Calculations on cubic ruthenium aluminide (RuAl) (Pm-3m) (in compression along [111], other stresses relaxed) with DFT (r2SCAN) (remark: past the first instability in r2SCAN) yield a Ru-Al bond length (most elongated or least shortened bond) under a compressive strain of 12% of 2.620 Å, a Ru-Al bond length (most elongated or least shortened bond) under a compressive strain of 14% of 2.629 Å, a Ru-Al bond length (most elongated or least shortened bond) under a compressive strain of 16% of 2.639 Å, a Ru-Al bond length (most elongated or least shortened bond) under a compressive strain of 18% of 2.652 Å, a Ru-Al bond length (most elongated or least shortened bond) under a compressive strain of 20% of 2.667 Å and a Ru-Al bond length (most elongated or least shortened bond) under a compressive strain of 22% of 2.681 Å.